formula  space group  system  method  E_f [eV per atom]  measured
BaCaIr4  F-43m  -  r2SCAN meta-GGA  -0.3  -
As5Cd2Ga4InS5Zn3  #6  -  r2SCAN meta-GGA  -0.6  -
tantalum triselenide  #11  no spin  optB86b-vdW  -0.6  -
TiNb3Te3I5  R3m  -  r2SCAN+rVV10  -0.7  -
LiCuSn2Te2Se  R3m  -  HSE06 hybrid DFT  -0.5  -
AuPd6Sb  #225  -  r2SCAN meta-GGA  -0.3  -
AcMoO3  #62  -  r2SCAN+U  -2.9  -
BNNb3  #148  -  r2SCAN meta-GGA  -0.8  -
AsIn3S2  #71  -  r2SCAN meta-GGA  -0.5  -
Nb3W  Pmma  -  r2SCAN meta-GGA  0.0  -
Be4Te5Zn  #119  -  HSE06 hybrid DFT  -0.5  -
Li6Os8Ir7  P-3m1  -  r2SCAN meta-GGA  -0.1  -
BiRb2  #62  -  r2SCAN meta-GGA  -0.5  -
DyBiSbAsSe6  P21/m  -  r2SCAN+rVV10  -0.7  -
BrI2Li2Rb  #62  -  r2SCAN+rVV10  -1.6  -
calcium pyrovanadate  #12  -  r2SCAN+U  -2.9  Ca2V2O7 (P-1): formation enthalpy -3088.6 kJ/mol, or -2.9101 eV/atom (298 K)
Sb4SeTe2  #166  -  r2SCAN+rVV10  -0.1  -
CHf2N  #123  -  r2SCAN meta-GGA  -1.6  -
Ba3CdO12Ti4  #229  -  HSE06 hybrid DFT  -3.0  -
ordered PtTe0.25Se0.75  #156  -  vdW-DF3-opt2  -0.2  -
W2Tc3Al  P4/mmm  -  r2SCAN meta-GGA  -0.3  -
Cd2CuSb2Se6Tl  #121  -  r2SCAN meta-GGA  -0.5  -
CdNTi3  #221  -  DFT (PBEsol)  -0.9  -
Al6Co2Ga3Sr  #191  -  r2SCAN meta-GGA  -0.4  -